First-principles data

Within transition-state theory on optB88-vdW//r2SCAN+rVV10, the reaction O-[C3H9Si]* + Mo(NtBu)2(NMe2)2 → O-Mo(NtBu)2(NMe2)* + [C3H9Si]NMe2 (Mo(NtBu)2(NMe2)2 = bis(tert-butylimido)bis(dimethylamido)molybdenum) at a full inhibitor layer of (dimethylamino)trimethylsilane (bound by SiMe3(NMe2) + H* → SiC3H9* + C2H7N; 2.8 per nm²), less one molecule per cell, on non-crystalline SiO2 with 4.1 surface OH groups per square nanometer (supercell area 1.45 nm², p_gas = 10 Pa) (remark: not checked against measurements; an unconfirmed saddle; one patch of a glass that a learned potential made; the slab has a lower form; with estimated vibrations) is found to have a log10 of the rate constant from the adsorbed state in s⁻¹ at 250 °C of -10.7.

Decohesion at a (111) layer of interstitial hydrogen atoms in Al (aluminium) in Fm-3m (H areal density 29.04 nm⁻², i.e. 2 per 2D primitive cell, uncharged cell, interlayer spacing 2.30 Å at the cut) was studied in PBEsol on rescaled r2SCAN geometries (remark: the guests by themselves already part the crystal), where its change in relaxed ideal work of fracture per H atom (energy at the new surface minus that in the bulk, negative if embrittling) equals -0.45 eV and its relative change in relaxed W_sep vs. the pure crystal equals -105.1 %.

Within HSE06 hybrid DFT, Pd5AgP in P4/mmm (remark: not checked against measurements) is found to have a total Fermi surface area, summed over both spins of 22.6 Å⁻², an average Fermi velocity of 7.96 ×10⁵ m/s and a density of states at the Fermi level of 0.292 states/(eV atom).

the sublimation 1/2 In2(C8H18As)2(Et)4(s) → InAsC12H28(g) (C8H18As has SMILES CC(C)(C)[As-]C(C)(C)C) (P2/c molecular crystal with 2 formula units in the primitive unit cell) was studied in r2SCAN+rVV10//rev-vdW-DF2 (remark: the same calculation in rev-vdW-DF2 missed its lab check on differences between like compounds), where its electronic sublimation energy (no vibrational corrections) equals 178.0 kJ mol⁻¹ and its approximate solid-to-gas enthalpy change at 298 K (static energy change − 2RT) equals 173.0 kJ mol⁻¹.

The N_i–N_i defect pair in CuAl2 (copper dialuminide) in I4/mcm (θ phase, 96-atom host supercell) was studied in r2SCAN meta-GGA (remark: not checked against measurements; may not be converged with the k-mesh), where its E_b of the most stable configuration found (E_b > 0 for attraction) equals -0.038 eV.

a two-atom system of uncharged Cl and Y in free space (lowest electronic state found, relative to the separated-atom limit) was studied in scalar-relativistic MP2 (remark: not checked against measurements), where its potential energy of interaction with the atoms 1.4 Å apart equals 23.54 eV, its potential energy of interaction with the atoms 1.5 Å apart equals 14.14 eV, its potential energy of interaction with the atoms 1.6 Å apart equals 7.576 eV, its potential energy of interaction with the atoms 1.8 Å apart equals -0.210 eV, its potential energy of interaction with the atoms 2 Å apart equals -3.819 eV and its potential energy of interaction with the atoms 2.2 Å apart equals -5.230 eV.

The reaction [C5H6O2]H* + TiCl4 → [C5H6O2]TiCl3* + HCl at a full inhibitor layer of acetylacetone (enol) (bound by Hacac → C5H7O2* + ½ H2; 2.5 per nm²) on clean (0001) surface of ruthenium (lateral cell area: 1.57 nm²) was studied in r2SCAN+rVV10 (remark: not checked against measurements), where its reaction energy between isolated reactants and isolated products equals 0.08 eV.

V_O–N complex near the a-HfO2/a-InGa3Zn2O8 interface (a-HfO2 side of interface 1, d = 1.0 Å) was studied in HSE06 hybrid DFT (remark: one site in one model), where its net spin moment of the cell at charge 0 equals 1 Bohr magnetons, its shortest bond distance from the N atom, to a neighbouring Hf, charge state 0 equals 2.091 Å, its partial charge of the nitrogen atom from intrinsic atomic orbitals, charge state 0 equals -0.68 e and its largest Hirshfeld-projected spin on any one atom, an N atom, charge state 0 equals 0.74 Bohr magnetons.

Within r2SCAN-D4//ωB97X-D3(BJ), the gas-phase dissociative electron attachment e⁻ + Rh(C5Me5) → Rh⁻ + C5Me5 (remark: not checked against measurements; an atom's spin-orbit lowering may be too small) is found to have a minimum energy thermochemically required for the reaction at 0 K of 1.89 eV.

An O atom (bonded to 3 Ga; 2.53 Å from the defect) at an O vacancy holding one H (charge -1; as H on metal; the missing O was bonded to 2 Ga and 1 Zn; nearest metals Zn at 1.9 Å, Ga at 2.0 Å, Ga at 2.7 Å, Ga at 3.2 Å and In at 3.4 Å) in In-Ga-Zn oxide (amorphous, 1:3:2 metal atomic ratio) was studied in r2SCAN meta-GGA (remark: such values missed their lab check; a learned potential made the glass; metals trap two of the electrons, and in HSE06 such forms are almost never as stable as charge +1), where its C_Q (e²qQ/h) of ¹⁷O equals 6.15 MHz and its asymmetry parameter η of the electric field gradient tensor equals 0.09.

An O atom (bonded to 3 Ga; 3.51 Å from the defect) at interstitial H (charge -1; as a hydroxyl; nearest metals Ga at 2.4 Å, Ga at 2.4 Å, Ga at 2.8 Å, Ga at 3.2 Å and Ga at 3.4 Å) in non-crystalline Ga2O3 was studied in r2SCAN meta-GGA (remark: such values missed their lab check; a learned potential made the glass; metals trap two of the electrons, and in HSE06 such forms are almost never as stable as charge +1; includes a lasting rearrangement of the glass), where its C_Q (e²qQ/h) of ¹⁷O equals 4.20 MHz and its asymmetry parameter η of the electric field gradient tensor equals 0.52.

An In atom (bonded to 7 O; to 6 O without the defect; 2.53 Å from the defect) at interstitial H (charge -1; as a hydroxyl; nearest metals Ga at 2.5 Å, Ga at 2.5 Å, Ga at 2.5 Å, In at 2.5 Å and Ga at 3.1 Å) in amorphous ternary oxide containing indium and gallium in a mole ratio of 1 to 1 was studied in r2SCAN meta-GGA (remark: such values missed their lab check, which had only other elements; a learned potential made the glass; metals trap two of the electrons, and in HSE06 such forms are almost never as stable as charge +1; includes a lasting rearrangement of the glass), where its ¹¹⁵In quadrupole coupling C_Q (eQV_zz/h) equals 318 MHz and its asymmetry parameter η of the electric field gradient tensor equals 0.20.

A hydrogen interstitial defect complexed with a zinc-for-indium substitution in cubic indium sesquioxide (charge state 0, C1 symmetry) was studied in HSE06 at r2SCAN's lattice, where its length of the defect's H-O bond equals 1.000 Å and its H...O separation between the hydrogen of the defect and the closest acceptor it points towards equals 1.635 Å.

Within rev-vdW-DF2, the elementary step N2H4* → NH2NH* + H* on NH-covered Mo(110) with 7.1 preadsorbed NH per nm² (simulation cell of 1.12 nm² in the surface plane) (remark: this method missed its lab check on clean surfaces' barriers; the layer has a lower arrangement that the search missed; the layer rearranges into a higher form than its reference, and a lower one may exist; the search may have missed a lower arrangement of the layer; any barrier to entering the layer is left out) is found to have a TS energy vs. gas-phase reactant of -0.45 eV.

Within r2SCAN+rVV10, a vacuum-separated ZrO2 (101) slab containing 8 cation planes and constructed from the non-centrosymmetric orthorhombic structure (space group Pca2_1) (c as the polar axis, 1×2 slab, 1 O²⁻ removed from the negative side and placed on the positive side in each 74 Å² cell) (remark: not checked against measurements) is found to have an average bond length d_avg in cation layer 7 counted from the face on the positive side of the polarization of 2.131 Å and an average bond length d_avg in cation layer 8 counted from the face on the positive side of the polarization of 2.075 Å.

Within rev-vdW-DF2//r2SCAN+rVV10, tricarbonyl(trimethylenemethane)ruthenium adsorbed on a full inhibitor layer of methanesulfonic acid (bound by MeSO3H → CH3SO3* + ½ H2; 5.4 per nm²) on clean (111) surface of copper (lateral cell area: 1.48 nm²) (remark: not checked against measurements; the reference layer relaxed to a lower form) is found to have an adsorption energy of the intact molecule, negative when bound of -0.42 eV.